Simulation summary

Sr2NbMoO6 in C2/m by r²SCAN+U → elastic constant (C46) -7.7 GPa
orthorhombic AuAg2La2 in Amm2 by r²SCAN → states at the Fermi level per eV per atom of its element (La 5d) 1.10, states at the Fermi level per eV per atom of its element (La 4f) 0.13, states at the Fermi level per eV per atom of its element (Ag 4d) 0.047, states at the Fermi level per eV per atom of its element (Au 5d) 0.045
CsHgSbCl6 in P312 by r²SCAN+rVV10 → hole mass (in the ab plane) 36 m_e, hole mass (along c) 18 m_e
CaAl2Si2O8 in P-3c1 by r²SCAN → electrons per atom (filled shells, Al 3p) 0.7, band centre from the valence band top (filled shells, Al 3p) -3.62 eV, electrons per atom (filled shells, Si 3p) 0.9, band centre from the valence band top (filled shells, Si 3p) -4.12 eV, electrons per atom (filled shells, O 2p) 5.2, band centre from the valence band top (filled shells, O 2p) -2.53 eV